moncheite (PtTe₂) / r2SCAN / near-Fermi-level density of states (DOS, window half-width ≈ 0.2 eV) 0.381 states/eV per atom / Fermi-surface average of v_F 5.391 10⁵ m/s